Calculated properties

[DFT (PBE)] InGa2As3 (Imm2, #44), (0 1 0)-oriented surface, 12.5 Å film: electron affinity = 4.23 eV
[DFT (PBEsol)] Al4SiO8 (C2/m, #12), Al(i) (q = 0) center, 26-atom cell, from the pure elements: formation energy = 3.19 eV
[PBE+D4] CuGaAl (F-43m), (110) surface, 12.2 Å film (remark: doubtful): N(E) within ~0.2 eV of E_F = 0.324 states/eV per atom
[SevenNet-l3i5 (machine-learned potential)] GeSi3C (Cm, #8) (remark: doubtful: it relaxed to a cell whose proportions differ from the given one's by over 8%): E_form = 0.24 eV atom⁻¹
[r2SCAN meta-GGA] InGaSe3 (R32, #155), Zn(Ga) center, 1 in 6: N(E) within ~0.4 eV of E_F = 0.465 states/eV per atom
[r2SCAN+rVV10] TiGeO4 (Cmmm, #65): mean atomic volume = 9.8 A^3/atom
[DFT-LDA] TiMoN (I-4m2), (100) surface, 6.4 Å film (remark: doubtful: it includes the strain energy of another functional's geometry): surface energy γ = 2.40 J/m²
[DFT (PBE)] gallium(II) sulfide (GaS), two-dimensional structure: electron affinity = 3.95 eV
[DFT (PBEsol)] ordered Ge0.3Si0.7 (Cm, #8), Sn(Ge) center (site 1 of 3), 1 in 9: cell length a = 6.783 Å, lattice parameter b = 3.917 Å, lattice parameter c = 16.13 Å, mean distance between the dopant and its 4 nearest neighbours = 2.548 Å, relative change in volume per atom = 1.534 %
[HSEsol] ZrSnS4 (P2/m, #10): theoretical minimum vertical band gap = 1.210 eV
[PET-OMat-S (machine-learned potential)] manganese phosphide (MnP) (Pnma, #62), (0 0 1)-oriented surface, 8.7 Å film: surface energy γ = 1.87 J/m²
[DFT-LDA] hafnium diselenide (HfSe2), two-dimensional structure: IP = 5.79 eV
[r2SCAN+D3(BJ)] TaW2MoS8 (Pmm2), P substituting for S (next to 2 Ta and 1 W), 1 in 16: cell length a = 3.217 Å, lattice parameter b = 12.24 Å, lattice parameter c = 5.563 Å, mean distance between the dopant and its 3 nearest neighbours = 2.429 Å, relative change in volume per atom = 0.083 %
[DFT (PBEsol)] AuCdSn2 (P-3m1, #164), (10-10)-oriented surface, 3.9 Å film: theoretical bandgap energy = 0.00 eV
[r2SCAN meta-GGA] KZnBi (P4/nmm, #129): cell length a = 4.752 Å, lattice parameter c = 8.156 Å
[PET-OMat-S (machine-learned potential)] CuAlCr4S8 (I-4m2, #119), V(Cr) (q = 0) center, 28-atom cell, from the pure elements: formation energy = 3.21 eV
[WC] rocksalt zirconium carbide, (0 0 1)-oriented surface, 7.1 Å film: E_vac − E_F = 3.89 eV [measured: ZrC (Fm-3m): work function 3.8 eV]
[LAK] BaLaGaO4 (P212121), Cd substituting for Ga, 1 in 4: total spin moment per cell = 1 μ_B, maximum spin magnetic moment on a single atom = 0.270 μ_B
[MACE-MPA-0 (machine-learned potential)] ordered RuGe0.5Si0.5 (P2_1, #4): lowest Γ-point phonon frequency excluding acoustic modes (imaginary reported as negative) = 122.1 1/cm
[r2SCAN meta-GGA] Ti2CN (P4/mmm), (110) surface, 12.9 Å film: E_vac − E_F = 3.48 eV
[r2SCAN meta-GGA] O3-type NaCrS2 (R-3m), (11-20) surface, 5.3 Å film: electron affinity = 3.95 eV
[DFT-LDA] hafnium ditelluride (HfTe2) (P-3m1, #164), two-dimensional structure, 2 layers: E_vac − E_F = 5.04 eV
[DFT (PBEsol)] gamma-magnesium silver antimonide, (1 1 0)-oriented surface, 6.9 Å film: surface energy γ = 0.76 J/m²
[DFT (PBE)] VMo3N4 (P-3m1, #164), v(Mo) (q = 0) center (site 1 of 2), 32-atom cell: N(E) within ~0.4 eV of E_F = 0.452 states/eV per atom
[r2SCAN meta-GGA] K5NaAu2O2 (I4/mmm, #139) (remark: doubtful: it includes the strain energy of another functional's geometry): enthalpy of mixing ΔH_mix from the Pm-3m end members K3AuO and Na3AuO = 3.615 meV/atom
[r2SCAN meta-GGA] GaBSb2 (R3m) (remark: doubtful): N(E) within ~0.2 eV of E_F = 0.024 states/eV per atom
[PBE+D3(BJ)] In2SbBi (P4mm, #99), two-dimensional structure, 1 layer (remark: doubtful): cleavage energy = 0.98 J/m²
[MACE-MPA-0 (machine-learned potential)] ordered NaBr0.25Cl0.75 (Pm-3m, #221): mean atomic volume = 24.5 A^3/atom
[DFT-LDA] MoPt, slab cut parallel to the (100) plane, about 11 Å thick ({0001} on the underlying hexagonal axes), with Re for the outermost Mo: E_vac − E_F = 5.67 eV
[r2SCAN meta-GGA] TiNiGe2 (Pmn2_1, #31), (1 0 0)-oriented surface, 7.7 Å film: surface energy γ = 1.21 J/m²
[DFT (PBE)] InGa4P3As2 (R3m, #160), (11-20)-oriented surface, 4.0 Å film: surface energy γ = 0.43 J/m²
[PBE+D3(BJ)] TiSn2Se6 (P-3m1, #164), In(Sn) center, 1 in 8: theoretical highest occupied to lowest unoccupied eigenvalue gap = 0.000 eV